ScAlO3 perovskite (Pnma), Zr incorporated on the Sc sublattice by HSE06 hybrid DFT (remark: further charges may be stable) → donor level (+/0) above Ev 5.68 eV, donor level (+/0) below Ec 0.89 eV
rhombohedral In6WO12 (R-3), N incorporated on the O sublattice, site 18f at 0.02 0.18 0.88 by r2SCAN with HSE06 band edges → triple donor level (3+/2+) above Ev 1.44 eV, triple donor level (3+/2+) below Ec 2.26 eV
AlN, Si incorporated on the Al sublattice complexed with a native N interstitial by HSE06 hybrid DFT → double donor level (2+/+) above Ev 1.31 eV, double donor level (2+/+) below Ec 4.29 eV, donor level (+/0) above Ev 1.74 eV, donor level (+/0) below Ec 3.86 eV
β-Si3N4, O incorporated on the N sublattice complexed with the N vacancy by PBE0 → transition level (2+/0) above Ev 2.38 eV, acceptor level (0/-) above Ev 4.54 eV
cubic ZrRhSb (F-43m), Zr vacancy by HSE06 hybrid DFT → double donor level (2+/+) above Ev 0.13 eV, double donor level (2+/+) below Ec 1.41 eV, donor level (+/0) above Ev 0.22 eV, donor level (+/0) below Ec 1.32 eV, acceptor level (0/-) above Ev 0.30 eV, acceptor level (0/-) below Ec 1.24 eV
monoclinic ZnBe2Se3 (Cc), native Se interstitial by HSE06 hybrid DFT (remark: further charges may be stable) → transition level (2+/0) above Ev 0.39 eV, transition level (2+/0) below Ec 3.14 eV, transition level (0/2-) above Ev 2.73 eV, transition level (0/2-) below Ec 0.80 eV
cubic Mg3Si6P8 (P4332), Se incorporated on the P sublattice, site 24e at 0.11 0.14 0.38 by DD-RSH-CAM → transition level (+/-) above Ev 2.17 eV, transition level (+/-) below Ec 0.66 eV
wolframite-type InVO4 (P2/c), N incorporated on the O sublattice, site 4g at 0.25 0.12 0.61 by r2SCAN with HSE06 band edges → triple donor level (3+/2+) above Ev 0.61 eV, triple donor level (3+/2+) below Ec 2.42 eV, double donor level (2+/+) above Ev 1.64 eV, double donor level (2+/+) below Ec 1.39 eV, transition level (+/-) above Ev 1.70 eV, transition level (+/-) below Ec 1.34 eV
CuHgSCl (Pmma), Cl vacancy, site 2e at 0.25 0 0.06 by r2SCAN+rVV10 with HSE06 band edges → transition level (+/-) above Ev 0.99 eV, transition level (+/-) below Ec 1.06 eV
orthorhombic Lu2ZrO5 (Cmcm), native Zr interstitial by DD-RSH-CAM → transition level (2-/4-) above Ev 7.32 eV, transition level (2-/4-) below Ec 0.04 eV
Sr6Y2Al4O15 (C2), N on O's site, site 2a at 0 0.5 0 by r2SCAN with HSE06 band edges → donor level (+/0) above Ev 1.53 eV, donor level (+/0) below Ec 4.19 eV, acceptor level (0/-) above Ev 2.34 eV, acceptor level (0/-) below Ec 3.38 eV
WSb2O6 (P-1), interstitial H by r2SCAN with HSE06 band edges → donor level (+/0) above Ev 2.43 eV, donor level (+/0) below Ec 0.01 eV